Computed values

- interstitial hydrogen near the interface between amorphous Al2O3 and the underlying amorphous Si3N4, 2.4 Å deep in the amorphous Si3N4 measured from interface #2, number of bonds: 1 to N for charge +1 e, 1 to Si for charge -1 e: TASK (remark: one site in one model; one charge is only metastable; not converged with the cell's size; the same calculation in HSE06 missed its lab check) (0/-1) charge transition level above the VBM of amorphous Si3N4 -0.09 eV
- regular N atom (as a self-trapping site) near the interface of SiO2 on Si3N4, layer: amorphous Si3N4, distance from interface 2: 6.2 Å, bonded atoms: 3 Si: TASK (remark: one site in one model; one charge is only metastable; the glass itself may hold the carrier; the carrier is trapped on other atoms nearby; the same calculation in HSE06 missed its lab check) (+1/0) charge transition level above the VBM of amorphous Si3N4 -0.51 eV